1. RbBaVF6 [P3m1]: r2SCAN+U electron mass (along c) 25 m_e